Calculated properties

PET-OMat-S+D3(BJ) (machine-learned potential) run on ordered HfS1.5Se0.5 (P-3m1), nanosheet, layer number N = 1 finished: ΔHf = -1.5 eV/atom
DFT-r2SCAN run on Ba5Nb4O15 (P-3m1) finished: ΔHf = -3.2 eV/atom